Simulation summary

Task: estimate the PBE result for the (11-20) 2H-ScCuO2 surface (8.1 Å thick).
Answer: mean distance to the nearest neighbour 1.891 Å, distance between the film's outermost nuclei 6.368 Å and shortest distance between two atoms 1.827 Å

Task: estimate the PBEsol result for the (010) FeTi2S2Se2 surface (C2/m, No. 12) (8.4 Å thick) (remark: doubtful).
Answer: mean distance to the nearest neighbour 2.280 Å, distance between the film's outermost nuclei 7.275 Å and shortest distance between two atoms 2.075 Å

Task: estimate the PBE result for the (110) ordered Cs0.6K0.4Cl surface (P4/mmm, No. 123) (5.7 Å thick).
Answer: mean distance to the nearest neighbour 3.316 Å, distance between the film's outermost nuclei 3.025 Å and shortest distance between two atoms 3.153 Å

Task: estimate the PBE+D3(BJ) result for a sheet of Sb4Se3Te3 (Pm) (2 layers).
Answer: mean distance to the nearest neighbour 2.764 Å, height between the outermost atoms 24.26 Å and mean spacing of the layers 12.40 Å

Q: What does PBEsol give for the (010) surface of Ag3O4 (P21/c) (9.2 Å film)?
A: The mean distance to the nearest neighbour is 2.001 Å, the distance between the film's outermost nuclei is 7.826 Å and the shortest distance between two atoms is 1.975 Å.

Task: estimate the PBE result for the (101) surface of phi-AgIn2 (I4/mcm) (11.2 Å film).
Answer: mean distance to the nearest neighbour 2.913 Å, distance between the film's outermost nuclei 9.721 Å and shortest distance between two atoms 2.874 Å

Task: estimate the r²SCAN result for the (010) surface of YSc5N6 (Cmmm) (20.4 Å film).
Answer: mean distance to the nearest neighbour 2.231 Å, distance between the film's outermost nuclei 18.39 Å and shortest distance between two atoms 2.178 Å

Task: estimate the PBEsol result for the (100) In4AlP4Sb surface (I-4, No. 82) (9.3 Å thick).
Answer: mean distance to the nearest neighbour 2.490 Å, distance between the film's outermost nuclei 8.779 Å and shortest distance between two atoms 2.266 Å

Task: estimate the PBEsol result for the (110) B2 HfCo surface (Pm-3m, No. 221) (8.8 Å thick) (remark: not the ground state).
Answer: mean distance to the nearest neighbour 2.577 Å, distance between the film's outermost nuclei 6.657 Å and shortest distance between two atoms 2.500 Å

Q: What does PBE give for the (11-20) In3Ga2As3Sb2 surface (R3m, No. 160) (6.6 Å thick)?
A: The mean distance to the nearest neighbour is 2.616 Å, the distance between the film's outermost nuclei is 5.345 Å and the shortest distance between two atoms is 2.455 Å.

Task: estimate the PBEsol result for the (001) surface of epsilon-FeSi (P213) (6.6 Å film) (remark: doubtful).
Answer: mean distance to the nearest neighbour 2.279 Å, distance between the film's outermost nuclei 5.133 Å and shortest distance between two atoms 2.266 Å

Task: estimate the PBE result for the (10-10) NaHg2 surface (P6/mmm, No. 191) (13.4 Å thick).
Answer: mean distance to the nearest neighbour 3.144 Å, distance between the film's outermost nuclei 12.34 Å and shortest distance between two atoms 2.988 Å

Task: estimate the PBEsol result for the (110) Mo3MnAl2 surface (P4mm, No. 99) (6.6 Å thick) (remark: doubtful).
Answer: mean distance to the nearest neighbour 2.525 Å, distance between the film's outermost nuclei 4.769 Å and shortest distance between two atoms 2.335 Å

Q: What does PBE give for the (001) Ni3Bi4 surface (C2/m, No. 12) (16.6 Å thick)?
A: The mean distance to the nearest neighbour is 2.678 Å, the distance between the film's outermost nuclei is 14.62 Å and the shortest distance between two atoms is 2.541 Å.

Task: estimate the PBE result for the (100) Pd2InSb surface (Pmma, No. 51) (7.9 Å thick).
Answer: mean distance to the nearest neighbour 2.710 Å, distance between the film's outermost nuclei 5.478 Å and shortest distance between two atoms 2.639 Å

Q: What does PBE give for the (100) GaAl2NAs2 surface (Imm2, No. 44) (5.7 Å thick)?
A: The mean distance to the nearest neighbour is 2.085 Å, the distance between the film's outermost nuclei is 4.473 Å and the shortest distance between two atoms is 1.809 Å.

Task: estimate the PBEsol result for the (100) surface of Zr3Ga2 (P4/mbm) (7.3 Å film).
Answer: mean distance to the nearest neighbour 2.715 Å, distance between the film's outermost nuclei 5.804 Å and shortest distance between two atoms 2.611 Å

Q: What does PBEsol give for the (11-20) LuHf2Zr surface (P-6m2, No. 187) (4.8 Å thick)?
A: The mean distance to the nearest neighbour is 2.987 Å, the distance between the film's outermost nuclei is 3.416 Å and the shortest distance between two atoms is 2.894 Å.

Q: What does PBE give for the (100) ordered Hf0.5Ti0.5Si surface (Pmn21, No. 31) (7.4 Å thick)?
A: The mean distance to the nearest neighbour is 2.498 Å, the distance between the film's outermost nuclei is 5.756 Å and the shortest distance between two atoms is 2.391 Å.

Task: estimate the PBE result for the (11-20) InGaNAs surface (P3m1, No. 156) (3.8 Å thick).
Answer: mean distance to the nearest neighbour 2.051 Å, distance between the film's outermost nuclei 2.983 Å and shortest distance between two atoms 1.848 Å

Q: What does PBEsol give for the (11-20) surface of NiCuAl3 (P3m1) (8.1 Å film)?
A: The mean distance to the nearest neighbour is 2.403 Å, the distance between the film's outermost nuclei is 6.254 Å and the shortest distance between two atoms is 2.332 Å.

Task: estimate the PBEsol result for the (010) surface of TaW2Mo (Cmm2) (9.0 Å film).
Answer: mean distance to the nearest neighbour 2.702 Å, distance between the film's outermost nuclei 6.906 Å and shortest distance between two atoms 2.673 Å

Task: estimate the PBEsol result for the (11-20) ordered CdSe0.5Te0.5 surface (R3m, No. 160) (6.7 Å thick).
Answer: mean distance to the nearest neighbour 2.642 Å, distance between the film's outermost nuclei 5.019 Å and shortest distance between two atoms 2.576 Å

Q: What does PBEsol give for the (100) surface of AuBiTe4 (P2/m) (17.6 Å film)?
A: The mean distance to the nearest neighbour is 2.800 Å, the distance between the film's outermost nuclei is 15.62 Å and the shortest distance between two atoms is 2.695 Å.